First-principles data

PET-MAD-S 1.6+D3(BJ) (machine-learned potential) gives AlSCl in No. 156 a K0 of 31 GPa.
r2SCAN gives ordered Cd₀.₂₅Hg₀.₇₅Se in No. 121 a K0 of 50 GPa.
PET-MAD-S 1.6 (machine-learned potential) gives SnCa₆Sr₆Si₅ in No. 174 a K0 of 37 GPa.
PET-OMAD-S (machine-learned potential) gives V5Sn in Cmmm a K0 of 165 GPa.
PBEsol predicts that Li₂NaTeF in No. 123 has a K0 of 38 GPa.
PBEsol gives BaSrAg2Sb2Se6 in Pm a K0 of 41 GPa.
PBEsol gives ZnRh₂Sr in No. 166 a K0 of 81 GPa.
SevenNet-0 (machine-learned potential) gives Zn₄AgCu₃Li in No. 44 a K0 of 77 GPa.
LDA predicts that Sr4AsPClBr in P2/m has a K0 of 38 GPa.
PBEsol predicts that GaInNa₂Se₄ in No. 82 has a K0 of 26 GPa.
PET-MAD-S 1.6 (machine-learned potential) predicts that Sr₄S₃ in No. 166 has a K0 of 37 GPa.
r2SCAN gives STO in No. 160 a K0 of 153 GPa. As measured, SrTiO3 (cubic perovskite, Pm-3m) has a bulk modulus of 177 GPa (298 K).